Computed values

When the (112̄0) facet of BaVAsO₆ (space group P312) (10.0 Å thick layer) is calculated with PBEsol, the ionization potential is 7.42 eV.
When the (010) facet of Ca₅MgS₆ (space group C2/m) (17.7 Å thick layer) is calculated with HSE12s, the ionization potential is 4.97 eV.
We ran PBEsol on the (112̄0) facet of CoRhF₆ (space group R3̄) (5.0 Å thick layer) and found that its electronic density of states near the Fermi level (within about 0.2 eV) is 0.628 states/eV per atom, its electron spin polarization in an energy window around E_F is -92.46 % and its largest on-site spin moment is 2.719 μB.
When a neutral Cd monovacancy (site 3 of 4) in Cd₄ZnS₄Se (space group Cm) (30-atom cell, μ_i = μ_i(pure element)) is calculated with PBEsol (remark: doubtful), the formation energy E_f is 3.83 eV.
We ran PBEsol on the (110) facet of PuIn (space group P4/mmm) (13.2 Å thick layer) and found that its electron work function is 3.71 eV.
When Sr2AuZn4Sn3 (space group P-4m2) is calculated with PBEsol, the electronic density of states near the Fermi level (within about 0.4 eV) is 0.334 states/eV per atom.
We ran HSE06 on Ti₂VNb₂Cr₂ (space group C2/m) and found that its calculated energy gap is 0.00 eV.
We ran MGGAC on Ti₃Sn (space group Pm3̄m) and found that its electronic density of states near the Fermi level (within about 0.4 eV) is 1.304 states/eV per atom.